Calculations on a neutral Ni vacancy (14-fold site) in Au2Ni3Sn2 (R-3m) (28-atom cell) with r²SCAN+rVV10 yield a density of states within about 0.4 eV of the Fermi level of 0.459 states/eV per atom.
With r²SCAN+SOC, we obtain for a H_i^× center in Hf-In-Al compound Hf9In2Al (P4/mmm, no. 123) (24-atom supercell) a density of states within about 0.4 eV of the Fermi level of 0.745 states/eV per atom.
Calculations on a Cl_O center in spinel Mg2VO4 (12.5% Cl doping) with PBEsol+SOC yield a density of states within about 0.4 eV of the Fermi level of 0.365 states/eV per atom, a net spin moment of the cell of 2.999 μB, a largest spin moment on one atom of 1.601 μB and a largest orbital moment on one atom, in size of 0.032 μB.
Calculations on a vanadium dopant on a chromium site in Cr-Pd-Au compound CrPd3Au2 (P2/m, no. 10) (on 1 of 4 sublattice sites) with DFT-PBEsol yield a density of states within about 0.4 eV of the Fermi level of 0.857 states/eV per atom, a spin polarisation near the Fermi level of 0.93 %, a net spin moment of the cell of 2.088 μB and a largest spin moment on one atom of 3.254 μB.
Calculations on a Zr_Ca center in Ca-Ir-Sn compound CaIr2Sn2 (Cmme, no. 67) (on 1 of 6 sublattice sites) with r²SCAN+SOC yield a density of states within about 0.4 eV of the Fermi level of 0.412 states/eV per atom.
Calculations on Tl3InCu2Cl4Br4 (Amm2, no. 38) with OFR2 yield a density of states within about 0.4 eV of the Fermi level of 0.404 states/eV per atom.
With DFT-HSE06, we obtain for a neutral Ir vacancy in Ca2IrSi (R3m) (28-atom cell) a density of states within about 0.4 eV of the Fermi level of 0.593 states/eV per atom.
Calculations on an In_Cu center (site 2 of 2) in Cu3AsS4 (Pmn21, no. 31) (on 1 of 12 sublattice sites) with rev-vdW-DF2 yield a density of states within about 0.4 eV of the Fermi level of 0.381 states/eV per atom.
With SCAN+rVV10, we obtain for an Y_Sc center (next to 2 Hf and 10 Sc) in Sc-Hf compound Sc7Hf2 (P-31m, no. 162) (14.3% Y doping) a density of states within about 0.4 eV of the Fermi level of 1.491 states/eV per atom.
Calculations on MgAgCuIn (F-43m) with sX-LDA yield a density of states within about 0.4 eV of the Fermi level of 0.208 states/eV per atom.
Calculations on the Ca-Y-Pt-Sn compound CaYPt4Sn2 (P-6m2, no. 187) with DFT-HSE06 yield a density of states within about 0.4 eV of the Fermi level of 0.409 states/eV per atom.
Calculations on an Al_Ga^× center in Ti2Ir2Co2GaAl (P-4m2, no. 115) (32-atom supercell) with OFR2 yield a density of states within about 0.4 eV of the Fermi level of 0.340 states/eV per atom, a spin polarisation near the Fermi level of 88.30 %, a net spin moment of the cell of 8 μB and a largest spin moment on one atom of 1.050 μB.
With DFT (LDA), we obtain for Sn substituting for Ni in ZrNi2Si2 (I4/mmm) (1 in 10) a density of states within about 0.4 eV of the Fermi level of 0.458 states/eV per atom.
With DFT-PBEsol, we obtain for a Mg_Cu^× center (site 1 of 2) in Mg-Cu-Al compound MgCu6Al (P-6m2, no. 187) (24-atom supercell) a density of states within about 0.4 eV of the Fermi level of 0.307 states/eV per atom.
Calculations on Ge substituting for Al in Hf3Rh2Al3 (P-62m) (1 in 9) with optB88-vdW yield a density of states within about 0.4 eV of the Fermi level of 0.470 states/eV per atom.
Calculations on a V_Cu^× center (site 1 of 3) in barium copper tin antimonide Ba2Cu4SnSb3 (P-4m2, no. 115) (30-atom supercell) with DFT-HSE06 yield a density of states within about 0.4 eV of the Fermi level of 0.312 states/eV per atom.
With optB88-vdW, we obtain for a Sb_S center in 1T-niobium disulfide (on 1 of 18 sublattice sites) a density of states within about 0.4 eV of the Fermi level of 0.504 states/eV per atom.
With DFT-HSE06, we obtain for the lanthanum boride LaB2 (P6/mmm, no. 191) a density of states within about 0.4 eV of the Fermi level of 0.392 states/eV per atom.
With DFT-PBEsol, we obtain for an Au_Cu^× center in Au-Cu-In compound AuCuIn4 (P4/mmm, no. 123) (24-atom supercell) a density of states within about 0.4 eV of the Fermi level of 0.307 states/eV per atom.
Calculations on a neutral Zn vacancy (next to 10 Ag) in LaAg9Zn3 (P-1) (26-atom cell) with vdW-DF-cx yield a density of states within about 0.4 eV of the Fermi level of 0.393 states/eV per atom.
Calculations on a Pb_Ti center in Ti-Al compound TiAl2 (C2/m, no. 12) (on 1 of 18 sublattice sites) with rMS-RPBEl yield a density of states within about 0.4 eV of the Fermi level of 0.483 states/eV per atom.
Calculations on a K_La center in lanthanum iron aluminum carbide La2Fe2Al2C (C2/m, no. 12) (on 1 of 8 sublattice sites) with vdW-DF3-opt2 yield a density of states within about 0.4 eV of the Fermi level of 0.779 states/eV per atom.
Calculations on the Pt-Ni-Al compound Pt3Ni2Al3 (P4mm, no. 99) with vdW-DF-C09 yield a density of states within about 0.4 eV of the Fermi level of 0.513 states/eV per atom.
With r²SCAN+rVV10, we obtain for a Ni_Pd center in Y-Rh-Pd compound Y2RhPd (P4/mmm, no. 123) (on 1 of 8 sublattice sites) a density of states within about 0.4 eV of the Fermi level of 0.532 states/eV per atom.
With DFT-PBEsol, we obtain for the Mg-La-Al compound MgLa2Al7 (P-4m2, no. 115) a density of states within about 0.4 eV of the Fermi level of 0.462 states/eV per atom.
With optB88-vdW, we obtain for a Zn_Mg center in Mg-W-Rh compound Mg2WRh3 (P4/mmm, no. 123) (on 1 of 8 sublattice sites) a density of states within about 0.4 eV of the Fermi level of 0.613 states/eV per atom.
With r²SCAN+rVV10+SOC, we obtain for a Sb_S center (site 2 of 7) in Nb2Mo2S7Se (Pm, no. 6) (on 1 of 14 sublattice sites) a density of states within about 0.4 eV of the Fermi level of 0.465 states/eV per atom.
With DFT (LDA), we obtain for a F_i^× center in Si3C2Ge (P-4m2, no. 115) (48-atom supercell) a density of states within about 0.4 eV of the Fermi level of 0.164 states/eV per atom.
Calculations on a neutral Zr interstitial in ScHfZr6 (P-6m2) (24-atom cell) with DFT-PBEsol yield a density of states within about 0.4 eV of the Fermi level of 1.097 states/eV per atom.
With DFT-r2SCAN, we obtain for the Sr-Al compound SrAl (C2/m, no. 12) a density of states within about 0.4 eV of the Fermi level of 0.616 states/eV per atom.
Calculations on Sc substituting for Ti (next to 2 Ir and 6 Ru) in Ti6Ru5Ir (Immm) (1 in 12) with DFT-PBEsol (remark: doubtful: it relaxed to a cell whose proportions differ from the given one's by over 8%) yield a density of states within about 0.4 eV of the Fermi level of 0.363 states/eV per atom.
Calculations on Sc4SbP2S (Cmmm) with LAK yield a density of states within about 0.4 eV of the Fermi level of 0.266 states/eV per atom.